Within r²SCAN, a (110)-oriented A15 V3Si surface in Pm-3n, #223 (half a plane of V termination above V and Si) is found to have a scalar surface stress ½ Tr f (positive if tensile) of 0.1 N/m.

The (101) facet of Ag2CrTe4 (silver chromium telluride) in Imma, #74 (half a plane of Cr termination above Ag) was studied in r2SCAN+rVV10, where its scalar surface stress ½ Tr f (positive if tensile) equals 0.1 N/m.